{"compound": "WHfS3Se", "system": "ultrathin sheet", "method": "PBE", "average nearest-neighbor distance [Å]": 2.479, "thickness excluding van der Waals radii [Å]": 3.314, "a [Å]": 3.359, "b [Å]": 5.940, "average distance from the Hf site to its 6 nearest neighbors [Å]": 2.567}
{"compound": "Cu8O3S", "space_group": "P-42m, No. 111", "system": "+2% [110] uniaxial strain, lateral dimensions fixed", "method": "PBEsol", "average nearest-neighbor distance [Å]": 1.868, "shortest Cu nearest-neighbour distance [Å]": 1.841, "longest Cu bond length in the first coordination shell [Å]": 1.853}
{"compound": "Ce3ZrO8", "space_group": "C2/m, No. 12", "system": "under biaxial strain of +1.5% in the (100) plane, other dimensions fixed", "method": "PBEsol", "average nearest-neighbor distance [Å]": 2.264, "shortest O nearest-neighbour distance [Å]": 2.219, "longest O bond length in the first coordination shell [Å]": 2.776}
{"compound": "NaZn2In2", "space_group": "I4/mmm", "system": "on the lattice of NaZn2Al2", "method": "LDA", "average nearest-neighbor distance [Å]": 2.669, "average distance from the In site to its 5 nearest neighbors [Å]": 2.579}
{"compound": "RuNi2Si6", "space_group": "P-3m1, No. 164", "system": "shear strain of +1.5% between the [11-20] and [1-100] directions", "method": "PBE", "average nearest-neighbor distance [Å]": 2.368, "shortest Si nearest-neighbour distance [Å]": 2.339, "longest Si bond length in the first coordination shell [Å]": 2.918}
{"compound": "ScPb2TaO6", "space_group": "Pmm2", "system": "+2% uniaxial strain along [001], other dimensions held", "method": "PBE", "average nearest-neighbor distance [Å]": 2.058, "shortest Sc nearest-neighbour distance [Å]": 2.004, "longest Sc bond length in the first coordination shell [Å]": 2.361}
{"compound": "WTeMo2O12", "space_group": "P4, No. 75", "system": "under biaxial strain of -2.25% in the (100) plane, other dimensions fixed", "method": "r²SCAN", "average nearest-neighbor distance [Å]": 1.838, "shortest Te nearest-neighbour distance [Å]": 1.876, "longest Te bond length in the first coordination shell [Å]": 1.894}
{"compound": "InAl5N5Sb", "space_group": "P3m1, No. 156", "system": "under biaxial strain of +2% in the (0001) plane, other dimensions fixed", "method": "PBEsol", "average nearest-neighbor distance [Å]": 1.992, "shortest Sb nearest-neighbour distance [Å]": 2.891, "longest Sb bond length in the first coordination shell [Å]": 3.535}
{"compound": "AuCuZn2", "space_group": "Fm-3m, No. 225", "system": "fixed AuAgZn2 cell", "method": "PBE", "average nearest-neighbor distance [Å]": 2.755, "average distance from the Cu site to its 8 nearest neighbors [Å]": 2.755}
{"compound": "In2Ga3AlAs6", "space_group": "P1, No. 1", "system": "under biaxial strain of +2.4% in the (001) plane, other dimensions fixed", "method": "r²SCAN", "average nearest-neighbor distance [Å]": 2.516, "shortest Ga nearest-neighbour distance [Å]": 2.474, "longest Ga bond length in the first coordination shell [Å]": 2.530}
{"compound": "BaCaFeNbO6", "space_group": "F-43m, No. 216", "system": "fixed SrCaFeNbO6 cell", "method": "PBE", "average nearest-neighbor distance [Å]": 2.118, "average distance from the Ba site to its 12 nearest neighbors [Å]": 2.778}
{"compound": "InTaCl8", "space_group": "P2, No. 3", "system": "under biaxial strain of +1.5% in the (010) plane, other dimensions fixed", "method": "PBE+D3(BJ)", "average nearest-neighbor distance [Å]": 2.346, "shortest Ta nearest-neighbour distance [Å]": 2.264, "longest Ta bond length in the first coordination shell [Å]": 2.581}
{"compound": "CrGaS2Cl2", "space_group": "Pmm2, No. 25", "system": "fixed CrGaS2Br2 cell", "method": "rev-vdW-DF2", "average nearest-neighbor distance [Å]": 2.418, "average distance from the Cl site to its 2 nearest neighbors [Å]": 2.415}
{"compound": "Lu3NiGa5", "space_group": "P-62m, No. 189", "system": "+1% [0001] uniaxial strain, lateral dimensions fixed", "method": "PBE", "average nearest-neighbor distance [Å]": 2.691, "shortest Lu nearest-neighbour distance [Å]": 2.771, "longest Lu bond length in the first coordination shell [Å]": 3.562}
{"compound": "GeSc2Te4", "system": "ultrathin sheet", "method": "PBE", "average nearest-neighbor distance [Å]": 2.862, "thickness excluding van der Waals radii [Å]": 11.08, "a [Å]": 4.107, "average distance from the Sc site to its 6 nearest neighbors [Å]": 2.945}
{"compound": "MgHgCd3S5", "space_group": "Cm, No. 8", "system": "fixed MgHgZn3S5 cell", "method": "PBEsol", "average nearest-neighbor distance [Å]": 2.379, "average distance from the Cd site to its 4 nearest neighbors [Å]": 2.404}